{"formula": "Cs2Li2HfO4", "sg": "Cmce", "xc": "DFT-HSE06", "calculated energy band gap [eV]": 4.69}
{"formula": "TaNb2TeIBr3Cl3", "sg": "Cm", "xc": "r²SCAN+rVV10", "calculated energy band gap [eV]": 0.83}
{"formula": "La2ScGaO6", "sg": "P21/c", "xc": "DFT-HSE06", "calculated energy band gap [eV]": 6.15}
{"formula": "SnTe3O8", "sg": "Ia-3", "xc": "G0W0 with spin-orbit coupling", "calculated energy band gap [eV]": 5.17}
{"formula": "Pb4Cu2Se5", "sg": "C2/m", "xc": "DFT-r2SCAN", "remark": "without spin-orbit coupling", "calculated energy band gap [eV]": 0.32}
{"formula": "BaLaSiN3", "sg": "Cmce", "xc": "DFT-r2SCAN", "calculated energy band gap [eV]": 1.60}
{"formula": "K2ZrO3", "sg": "P63/mcm", "xc": "HSE06+D3", "calculated energy band gap [eV]": 5.85}
{"formula": "ThMgAsN", "sg": "R-3m", "xc": "DFT-HSE06", "calculated energy band gap [eV]": 2.03}